crystal, symmetry, system, method, remark, work function Φ [eV]
Mg4RhCu, I422, "(100) surface, 9.5 Å film", r²SCAN, -, 3.46
TiRu2Ge, -, "thin (110)-oriented layer, thickness of about 8 Å, with substitution of the outermost Ge by Pb", r²SCAN, -, 4.11
SrMgPd4Sn2, R-3m, "(11-20) surface plane, 9.0 Å slab", HSE12s, -, 3.94
FeRh5Pt4, P4/mmm, "(101) surface, 10.7 Å film", PBEsol, not the ground state, 4.98